First-principles data

PET-OMat-S (machine-learned potential) gives tetragonal WPt₃ (space group I4/mmm) (-0.75% (001) biaxial strain) a softest optical mode frequency at q = 0 (negative if unstable) of 105.9 1/cm.
PBEsol gives hexagonal indium(III) arsenide (space group P6₃/mmc) a mass density of 6.866 g/cc, an average nearest-neighbor distance of 2.843 Å, an a-axis lattice constant of 3.963 Å, a cell length c of 6.748 Å and a min. NN distance for In of 2.843 Å. When InAs (cubic, F-43m) is measured, the density is 5.667 g/cm³ (300 K).